AuNiSn2 (P3m1) was studied in PBEsol, where its enthalpy of formation equals -0.19 eV atom⁻¹.
Within PBE+D3(BJ), tetragonal lanthanum aluminum selenide (LaAlSe₃) (I4̄m2) is found to have an enthalpy of formation of -1.25 eV atom⁻¹.